Simulation summary

[HSE06] ordered AgGaSe1.5Te0.5 in No. 5, Sb replacing Se (site 1 of 2), 1 in every 12 substituted (remark: doubtful): substitution energy E_sub = 1.89 eV
[HSE06] Y3IrPd2Al3 in No. 157, Au replacing Pd, 1 in every 6 substituted (remark: doubtful: it includes the strain energy of another functional's geometry): substitution energy E_sub = 0.40 eV
[HSE06] RbPt2Se3 in R-3m, P substituting for Se, 1 in 12 (remark: doubtful: it includes the strain energy of another functional's geometry): substitution energy E_sub = 1.02 eV
[PBEsol] TiV2MoN4 in No. 156, Ta replacing Mo, 1 in every 4 substituted: substitution energy E_sub = -1.25 eV
[r2SCAN] HgZn2Te3 in No. 9, Cu replacing Zn (site 2 of 2), 1 in every 12 substituted: substitution energy E_sub = 1.26 eV
[PBEsol] CoPtPdCu in No. 99, Ni replacing Co, 1 in every 8 substituted: substitution energy E_sub = 0.02 eV
[PET-OMat-S (machine-learned potential)] chalcopyrite MgSiP2, Ge replacing P, 1 in every 20 substituted: substitution energy E_sub = 1.72 eV
[r2SCAN+D3(BJ)] Cu2HgSnS2Se2 in No. 5, Br replacing S, 1 in every 8 substituted: substitution energy E_sub = 0.59 eV
[SevenNet-l3i5 (machine-learned potential)] VNi2Al in No. 225, Cu replacing Ni, 1 in every 16 substituted: substitution energy E_sub = 0.38 eV
[PBEsol] Hf2Zr2WC5 in No. 160, Mo replacing Hf (site 2 of 2), 1 in every 6 substituted (remark: doubtful: the cells may differ in a second way, such as a distortion that only some of them made, so their differences needn't come from the stated change): substitution energy E_sub = 1.89 eV
[SevenNet-l3i5 (machine-learned potential)] TiHfCN in P4mm, B substituting for C (site 1 of 3), 1 in 12: substitution energy E_sub = 1.36 eV
[HSE06] Hf6C5 in No. 166, Ti replacing Hf (site 2 of 3), 1 in every 18 substituted (remark: doubtful: it includes the strain energy of another functional's geometry): substitution energy E_sub = -0.03 eV
[HSE06] Ga4Al2AsSb5 in P3m1, Bi substituting for Sb (site 3 of 5), 1 in 20 (remark: doubtful: it includes the strain energy of another functional's geometry): substitution energy E_sub = 0.58 eV
[r2SCAN+rVV10] kawazulite (Bi2Te2Se), Na replacing Bi, 1 in every 14 substituted: substitution energy E_sub = 0.18 eV
[PET-OMat-S (machine-learned potential)] Ca2Pd6Ga in No. 12, In replacing Pd (11-fold site), 1 in every 24 substituted: substitution energy E_sub = -0.19 eV
[MACE-MPA-0 (machine-learned potential)] Pd2Ge in No. 157, Pt replacing Ge (site 2 of 2), 1 in every 9 substituted: substitution energy E_sub = 1.65 eV
[r2SCAN+SOC] orthorhombic SrCuO2, Lu replacing Sr, 1 in every 8 substituted (remark: doubtful: it includes the strain energy of another functional's geometry): substitution energy E_sub = -1.33 eV
[vdW-DF-C09] ordered Hf0.25Zr0.25Ti0.5N in No. 123, Ge replacing Ti, 1 in every 8 substituted (remark: doubtful: it includes the strain energy of another functional's geometry): substitution energy E_sub = 5.27 eV
[PBEsol] Z phase (NbCrN), P replacing N, 1 in every 8 substituted: substitution energy E_sub = 4.21 eV
[WC] stannite Cu2CdSnS4 in No. 121, Nb replacing Cd, 1 in every 4 substituted (remark: doubtful: it includes the strain energy of another functional's geometry): substitution energy E_sub = 0.37 eV
[r2SCAN] monoclinic Sc2O3, Pb replacing Sc (site 3 of 3), 1 in every 12 substituted: substitution energy E_sub = 8.55 eV
[PET-MAD-S 1.6 (machine-learned potential)] CaPtPdGa2 in No. 119, Ge replacing Ga, 1 in every 10 substituted (remark: doubtful: it relaxed to a cell whose proportions differ from the given one's by over 8%): substitution energy E_sub = 0.12 eV
[PBEsol] ZnNi2Se4 in No. 141, Al replacing Zn, 1 in every 4 substituted: substitution energy E_sub = -0.41 eV
[r2SCAN+D3(BJ)-ATM] La2Hf3O9 in I23, Sc substituting for Hf, 1 in 6: substitution energy E_sub = 2.78 eV
[r2SCAN] hexagonal perovskite Ba5Nb4O15, Re replacing Nb (6-fold site), 1 in every 4 substituted (remark: doubtful): substitution energy E_sub = 4.99 eV
[PBEsol] Ga3Al5N7As in No. 8, Mg replacing Ga (site 1 of 3), 1 in every 6 substituted: substitution energy E_sub = -0.74 eV
[rVV10] In5GaSe4S2 in No. 156, P replacing S (site 2 of 2), 1 in every 6 substituted (remark: doubtful): substitution energy E_sub = 1.78 eV
[GAM] ScRhIn5 in No. 123, Y replacing Sc, 1 in every 4 substituted (remark: doubtful: it includes the strain energy of another functional's geometry): substitution energy E_sub = -0.44 eV
[r2SCAN] ordered In0.5Ga0.5P0.5Sb0.5 in No. 156, S replacing P, 1 in every 9 substituted (remark: doubtful): substitution energy E_sub = 0.07 eV
[r2SCAN] Ta5Nb2MoC8 in No. 12, Bi replacing Ta (site 1 of 4), 1 in every 10 substituted: substitution energy E_sub = 7.94 eV
[PBEsol] fct CoPt, Mo replacing Co, 1 in every 16 substituted: substitution energy E_sub = -0.47 eV
[PBEsol] NbMo2SiC4 in No. 156, As replacing C (next to 3 Nb and 1 Si), 1 in every 16 substituted: substitution energy E_sub = 0.66 eV